{"compound": "pristine GaN(101̄0)", "system": "band of the rock of CH3 bonded to N (mixed with the antisymmetric N-C stretch of CH3 bonded to N; the 2nd highest in wavenumber of 3 such; 10 modes per cell) at the reacting site after the step Hf(NMe2)4 → Hf(NMe2)3* + NMe2*, in-plane cell area of 1.0 nm²", "method": "r2SCAN+rVV10", "remark": "the product may have lower forms", "harmonic freq. (intensity-weighted avg.) [1/cm]": 1142, "harmonic freq. (deuterated, H → D) [1/cm]": 946}
{"compound": "Ir(111) with no preadsorbed species", "system": "band of the O-H stretch of weakly hydrogen-bonded OH bonded to two Ir (one mode per cell) at the reacting site after the step H2O → OH* + H* (H2O dissociates at a bond to H), in-plane cell area of 1.0 nm²", "method": "rev-vdW-DF2", "remark": "such values missed their lab check in r2SCAN+rVV10; the product may have lower forms", "harmonic wavenumber [1/cm]": 3461}
{"compound": "hydroxylated monoclinic HfO₂(1̄11) slab carrying 2.3 bridging and 2.3 terminal OH groups per square nanometer", "system": "band of the symmetric Hf-O stretch of O bonded to two Hf and Mo (mixed with the antisymmetric Mo-F stretch of F bonded to Hf and Mo; Hf-O stretch of OH bonded to two Hf; one mode per cell) at the reacting site before the step O-MoF5* + H2O → O-MoF4(OH)* + HF (earlier: MoF6 binds at O-H and loses F as HF), in-plane cell area of 1.3 nm²", "method": "GGA-PBEsol", "remark": "such values missed their lab check in r2SCAN+rVV10; other bonds also changed, which the equation doesn't show; less sure, as it couples to atoms that were held", "harmonic wavenumber [1/cm]": 418}
{"compound": "a-InGaZnO₄ with 6.9 surface OH sites per nm²", "system": "band of the antisymmetric W-O stretch of O bonded to Ga and W (mixed with the Ga-O stretch of O bonded to Ga and W; one mode per cell) at the reacting site after the step O-H* + O-WF5* → (O)2WF4* + HF (earlier: WF6 binds at O-H and loses F as HF), in-plane cell area of 1.2 nm²", "method": "rev-vdW-DF2", "remark": "such values missed their lab check in r2SCAN+rVV10; one small patch, and a learned potential made the glass; the product may have lower forms", "harmonic wavenumber [1/cm]": 777}
{"compound": "monoclinic O₂Zr", "system": "silicon–germanium defect pair (SiZr–GeZr), charge 0, C1 symmetry, local vibrational mode: the 2nd highest of 2, mainly a stretch of O-Si", "method": "PBEsol at r2SCAN's lattice", "remark": "its lab check passed, but had no case like this", "harmonic wavenumber [1/cm]": 841}
{"compound": "a-SiO₂ with 4.1 surface OH sites per nm²", "system": "band of the bend of CH bonded to two C and Ru (the 3rd highest in wavenumber of 3 such; 5 modes per cell) at the reacting site before the step O-H* + O-Ru(EtCp)* → (O)2Ru* + EtCpH (earlier: Ru(EtCp)(dmpd) binds at O-H and loses dmpd as Hdmpd; dmpd = 2,4-dimethylpentadienyl), in-plane cell area of 1.5 nm²", "method": "r2SCAN+rVV10", "remark": "such values missed their lab check in r2SCAN+rVV10; one small patch, and a learned potential made the glass", "harmonic freq. (intensity-weighted avg.) [1/cm]": 864, "harmonic freq. (deuterated, H → D) [1/cm]": 683}
{"compound": "β-Si₃N₄(101̄0) with NH₂ and NH coverages of 4.5 and 4.5 nm⁻²", "system": "band of the Si-N stretch of NH2 bonded to Si (mixed with the motion of the slab's own bonds; 6 modes per cell) at the reacting site before the step N-H* + HfCl4 → N-HfCl3* + HCl, in-plane cell area of 1.3 nm²", "method": "r2SCAN+rVV10", "remark": "such values missed their lab check in r2SCAN+rVV10", "harmonic freq. (intensity-weighted avg.) [1/cm]": 863, "harmonic freq. (deuterated, H → D) [1/cm]": 832}
{"compound": "bare Al(111)", "system": "band of the skeletal bend at N bonded to two Al and two C (mixed with the symmetric Al-N stretch of N bonded to two Al and two C; one mode per cell) at the reacting site before the step SiMe3* → SiMe2* + Me* (earlier: SiMe3(NMe2) dissociates at its bond to NMe2), 1.1 nm² cell", "method": "rev-vdW-DF2", "remark": "such values missed their lab check in r2SCAN+rVV10", "harmonic wavenumber [1/cm]": 494}
{"compound": "4H-CSi", "space_group": "P6₃mc, no. 186", "system": "vanadium atom occupying a silicon lattice site neighboring a magnesium atom occupying a silicon lattice site, 4H polytype, charge -1, Cs symmetry, local vibrational mode: the 3rd highest of 5, mostly of atoms other than the defect's Mg, in a phonon gap", "method": "r²SCAN", "remark": "its lab check passed, but had no case like this; the structure may be metastable in r2SCAN", "harmonic wavenumber [1/cm]": 709, "vibrational frequency in the harmonic approximation with magnesium-26 rather than magnesium-24 in the defect center [1/cm]": 708}
{"compound": "A-La₂O₃", "system": "silicon–nitrogen defect pair (SiLa–NO), charge 0, at a 4-fold site of O, C1 but nearly Cs symmetry, local vibrational mode: the 3rd highest of 5", "method": "HSE06 at r2SCAN's lattice", "remark": "its lab check passed, but had no case like this", "harmonic wavenumber [1/cm]": 776}
{"compound": "bare Mo(110)", "system": "gain peak (mostly the umbrella of CH3 bonded to three Mo) in the infrared difference spectrum (after less before, reacting groups only, field normal to the surface, 20 cm-1 line width) of the step AlMe3 → AlMe2* + Me*, 1.1 nm² cell", "method": "r2SCAN+rVV10", "remark": "such values missed their lab check in r2SCAN+rVV10; the product may have lower forms", "harmonic wavenumber [1/cm]": 1249}
{"compound": "Ru(0001) with no preadsorbed species", "system": "band of the umbrella of CH3 bonded to In (2 modes per cell) at the reacting site after the step InMe3 → InMe2* + Me*, in-plane cell area of 1.0 nm²", "method": "r2SCAN+rVV10", "remark": "such values missed their lab check in r2SCAN+rVV10; the product may have lower forms", "harmonic freq. (intensity-weighted avg.) [1/cm]": 1127, "harmonic freq. (deuterated, H → D) [1/cm]": 864}
{"compound": "zircon-type HfO₄Si", "system": "nitrogen–lanthanum defect pair (NO–LaHf), charge 0, Cs symmetry, local vibrational mode: the only one, mainly a stretch of Si-N, in a phonon gap", "method": "RPBE at r2SCAN's lattice", "remark": "its lab check passed, but had no case like this", "harmonic wavenumber [1/cm]": 860}
{"compound": "bare buckled-dimer Ge(100)-p(2×2) surface", "system": "band of the antisymmetric C-H stretch of CH3 bonded to Si (6 modes per cell) at the reacting site after the step SiMe3(NMe2) → SiMe3* + NMe2*, in-plane cell area of 1.3 nm²", "method": "rev-vdW-DF2", "remark": "the product may have lower forms", "harmonic freq. (intensity-weighted avg.) [1/cm]": 2996}
{"compound": "hexagonal BN", "system": "nitrogen–carbon defect pair (NB–CB), at the measured lattice, charge 0, C1 symmetry, local vibrational mode: the only one, mainly a stretch of N-C", "method": "RPBE", "remark": "may lie within the host's longitudinal optical band", "harmonic wavenumber [1/cm]": 1573}
{"compound": "Si(110) with adsorbed H covering the rest of the surface", "system": "band of the bend of SiH bonded to three Si (4 modes per cell) beside the reacting site before the step Si2H6(g) → SiH3* + SiH3* (at two bonded surface atoms (bare Ge and bare Ge)), in-plane cell area of 1.3 nm²", "method": "GGA-PBEsol", "harmonic freq. (intensity-weighted avg.) [1/cm]": 590}